formula  space group  case  method  remark  result
NbNi2Al5 (100)  I4/mmm, tetragonal  3.9-Å-thick slab  DFT-HSE06  -  density of electronic states g(E) within roughly 0.2 eV on either side of the Fermi level 0.320 states/eV per atom
Ti6C2N (100)  P42/mnm, tetragonal  9.9-Å-thick slab  DFT-HSE06  -  density of electronic states g(E) within roughly 0.2 eV on either side of the Fermi level 0.402 states/eV per atom
Ir3Zn2Ga (010)  Cmmm, orthorhombic  12.7-Å-thick slab  DFT-r2SCAN  -  density of electronic states g(E) within roughly 0.2 eV on either side of the Fermi level 0.629 states/eV per atom
Ca2BiS  R-3m  (11-20) surface, 8.0 Å film  r²SCAN+SOC  doubtful  density of electronic states g(E) within roughly 0.2 eV on either side of the Fermi level 0.402 states/eV per atom
PdCu5Zn6  Cmmm  (010) surface, 5.7 Å film  DFT-r2SCAN  -  density of electronic states g(E) within roughly 0.2 eV on either side of the Fermi level 0.330 states/eV per atom
Fe2Pd3Ni  -  (100) slab, ~12 Å thick ({112} of the parent tetragonal lattice)  BLYP  -  density of electronic states g(E) within roughly 0.2 eV on either side of the Fermi level 0.817 states/eV per atom; spin polarization near E_F -63.64 %; largest on-site spin moment 3.238 Bohr magnetons
MgYAl (10-10)  P63/mmc, hexagonal  17.4-Å-thick slab  r²SCAN+SOC  -  density of electronic states g(E) within roughly 0.2 eV on either side of the Fermi level 0.610 states/eV per atom
MoSn5  I4/mcm  (100) surface, 7.1 Å film  DFT-r2SCAN  doubtful  density of electronic states g(E) within roughly 0.2 eV on either side of the Fermi level 0.464 states/eV per atom
RhPtNi2  I-4m2  (100) surface, 3.6 Å film  DFT-PBEsol  -  density of electronic states g(E) within roughly 0.2 eV on either side of the Fermi level 1.922 states/eV per atom; largest on-site spin moment 0.778 Bohr magnetons
MgMnRhPt  -  (110) slab, roughly 9 angstroms thick  MGGAC  -  density of electronic states g(E) within roughly 0.2 eV on either side of the Fermi level 0.419 states/eV per atom; spin polarization near E_F -10.69 %; largest on-site spin moment 4.194 Bohr magnetons
NiAs-type aluminum monophosphide (10-10)  -  12.4-Å-thick slab  MGGAC  -  density of electronic states g(E) within roughly 0.2 eV on either side of the Fermi level 0.057 states/eV per atom
Mg2Rh (110)  Cmcm, orthorhombic  12.4-Å-thick slab  r²SCAN+rVV10  -  density of electronic states g(E) within roughly 0.2 eV on either side of the Fermi level 0.378 states/eV per atom
L10 PtHg (110)  -  12.6-Å-thick slab  SG4  doubtful  density of electronic states g(E) within roughly 0.2 eV on either side of the Fermi level 0.372 states/eV per atom
AuAg2S2 (101)  I4/mmm, tetragonal  3.6-Å-thick slab  r²SCAN+SOC  -  density of electronic states g(E) within roughly 0.2 eV on either side of the Fermi level 0.293 states/eV per atom
MoAl (100)  P4/nmm, tetragonal  8.0-Å-thick slab  DFT-PBEsol  -  density of electronic states g(E) within roughly 0.2 eV on either side of the Fermi level 0.887 states/eV per atom
LaBi3  I4/mmm, tetragonal  -  LDA (VWN)  -  density of electronic states g(E) within roughly 0.2 eV on either side of the Fermi level 0.728 states/eV per atom; mean Fermi speed 6.507 10⁵ m/s
Fe3PtNi2  -  (110) film, about 7 Å thick (on the ordered crystal's own axes), with W for the outermost Fe  DFT-PBEsol  -  density of electronic states g(E) within roughly 0.2 eV on either side of the Fermi level 0.875 states/eV per atom; spin polarization near E_F -33.71 %; largest on-site spin moment 2.010 Bohr magnetons
Ni7Al (100)  I4/mmm, tetragonal  5.2-Å-thick slab  DFT-r2SCAN  -  density of electronic states g(E) within roughly 0.2 eV on either side of the Fermi level 1.151 states/eV per atom; spin polarization near E_F -71.40 %; largest on-site spin moment 0.853 Bohr magnetons
Ti2Mo3Si3 (010)  Ibam, orthorhombic  9.7-Å-thick slab  DFT-PBEsol  -  density of electronic states g(E) within roughly 0.2 eV on either side of the Fermi level 0.765 states/eV per atom
ordered CdS0.5Se0.5  Pmmn, orthorhombic  -  DFT-PBEsol  -  density of electronic states g(E) within roughly 0.2 eV on either side of the Fermi level 0.213 states/eV per atom
HfPdCuIn  F-43m  (110) surface, 9.1 Å film  DFT-PBEsol  -  density of electronic states g(E) within roughly 0.2 eV on either side of the Fermi level 0.595 states/eV per atom
ordered NbW0.5Mo0.5C2  P3m1, trigonal  -  DFT-r2SCAN  -  density of electronic states g(E) within roughly 0.2 eV on either side of the Fermi level 0.425 states/eV per atom
tetragonal triuranium silicide (101)  -  9.7-Å-thick slab  PBEsol+SOC  -  density of electronic states g(E) within roughly 0.2 eV on either side of the Fermi level 2.753 states/eV per atom
BaPtAuBi2 (100)  P21/m, monoclinic  10.0-Å-thick slab  BLYP  -  density of electronic states g(E) within roughly 0.2 eV on either side of the Fermi level 0.450 states/eV per atom
FeIrPt6 (100)  I4/mmm, tetragonal  3.9-Å-thick slab  DFT-PBEsol  -  density of electronic states g(E) within roughly 0.2 eV on either side of the Fermi level 1.418 states/eV per atom; spin polarization near E_F -2.35 %
VCr8  I4/mmm, tetragonal  -  DFT-PBEsol  -  density of electronic states g(E) within roughly 0.2 eV on either side of the Fermi level 0.587 states/eV per atom
W5Ag3  Immm  -  r²SCAN+SOC  -  density of electronic states g(E) within roughly 0.2 eV on either side of the Fermi level 0.650 states/eV per atom
UCoAl  P-62m, hexagonal  -  DFT-PBEsol  doubtful  density of electronic states g(E) within roughly 0.2 eV on either side of the Fermi level 1.439 states/eV per atom
CaScHf2N4 (110)  Imma, orthorhombic  11.4-Å-thick slab  HISS  -  density of electronic states g(E) within roughly 0.2 eV on either side of the Fermi level 0.100 states/eV per atom
Ca2AgAuAs2 (11-20)  P-6m2, hexagonal  6.6-Å-thick slab  DFT (LDA)  -  density of electronic states g(E) within roughly 0.2 eV on either side of the Fermi level 0.139 states/eV per atom
Sc5GeS4  -  (110) slab, approximately 12 Å thick, {210} in cubic notation, with indium replacing the outermost scandium  DFT-PBEsol  -  density of electronic states g(E) within roughly 0.2 eV on either side of the Fermi level 0.239 states/eV per atom
HfTi2Ga2 (100)  P4/mbm, tetragonal  7.2-Å-thick slab  WC  -  density of electronic states g(E) within roughly 0.2 eV on either side of the Fermi level 1.271 states/eV per atom